First-principles data

With r2SCAN meta-GGA, we obtain for Au8In (I4/mmm) (-0.75% uniaxial deformation along [110]) a strain energy Es of 0.062 meV/atom and a uniaxial stress (tension positive) of -0.153 GPa.